{"formula": "LiCd2GaS4", "sg": "I-42m", "xc": "r²SCAN", "formation energy from the elements [eV atom⁻¹]": -1.00}
{"formula": "SrPd2Zn4", "sg": "P4_2/mnm", "xc": "r²SCAN", "formation energy from the elements [eV atom⁻¹]": -0.50}
{"formula": "TiRu3O8", "sg": "Immm", "xc": "r²SCAN", "formation energy from the elements [eV atom⁻¹]": -1.68}
{"formula": "Y2Rh8Ge12N", "sg": "Cmm2", "case": "NM calculation", "xc": "r²SCAN", "formation energy from the elements [eV atom⁻¹]": -0.50}
{"formula": "Ba4Zr3O10", "sg": "I4/mmm", "xc": "r²SCAN", "formation energy from the elements [eV atom⁻¹]": -3.51}
{"formula": "Ba3AlSb3", "sg": "Cmce", "xc": "r²SCAN", "formation energy from the elements [eV atom⁻¹]": -1.14}
{"formula": "MgIn2GeO6", "sg": "R3", "xc": "r²SCAN", "formation energy from the elements [eV atom⁻¹]": -2.06}
{"formula": "SrCu4In2", "sg": "I4/mcm", "xc": "r²SCAN", "formation energy from the elements [eV atom⁻¹]": -0.19}
{"formula": "Mn3Ni7", "sg": "C2/m", "xc": "r²SCAN", "formation energy from the elements [eV atom⁻¹]": -0.18}
{"formula": "Sc6CoBi2", "sg": "P-62m", "xc": "r2SCAN+rVV10", "formation energy from the elements [eV atom⁻¹]": -0.51}
{"formula": "LiRhBi", "sg": "P4/nmm", "xc": "r²SCAN", "formation energy from the elements [eV atom⁻¹]": -0.41}
{"formula": "ZnCoFe4O8", "sg": "F-43m", "xc": "r²SCAN", "formation energy from the elements [eV atom⁻¹]": -1.57}
{"formula": "La4Rh3", "sg": "I-43d", "xc": "r²SCAN", "formation energy from the elements [eV atom⁻¹]": -0.74}
{"formula": "CaCo2Si3", "sg": "Cmcm", "xc": "r2SCAN+rVV10", "formation energy from the elements [eV atom⁻¹]": -0.53}
{"formula": "Li2BaSe2", "sg": "I4/mmm", "xc": "r²SCAN", "formation energy from the elements [eV atom⁻¹]": -1.77}
{"formula": "Li2NiO3", "sg": "C2/m", "xc": "r²SCAN", "formation energy from the elements [eV atom⁻¹]": -1.68}
{"formula": "CdZr6N4", "sg": "Cmcm", "xc": "r²SCAN", "formation energy from the elements [eV atom⁻¹]": -1.42}
{"formula": "Co3InSn2", "sg": "P6/mmm", "xc": "r²SCAN", "formation energy from the elements [eV atom⁻¹]": 0.03}
{"formula": "Mg2Ni4C", "sg": "Fd-3m", "xc": "r²SCAN", "formation energy from the elements [eV atom⁻¹]": 0.17}
{"formula": "Tm2V3Ge4", "sg": "Pnma", "xc": "r²SCAN", "formation energy from the elements [eV atom⁻¹]": -0.68}
{"formula": "Ti2Mo", "sg": "I4/mmm", "xc": "OFR2", "formation energy from the elements [eV atom⁻¹]": -0.05}
{"formula": "UV2O6", "sg": "P-1", "xc": "r2SCAN+U", "formation energy from the elements [eV atom⁻¹]": -2.95}
{"formula": "BaGd2Si3O10", "sg": "P2_1/m", "xc": "r²SCAN", "formation energy from the elements [eV atom⁻¹]": -3.39}
{"formula": "Y24Cu7CoO48", "sg": "P-1", "xc": "r2SCAN+U", "formation energy from the elements [eV atom⁻¹]": -3.14}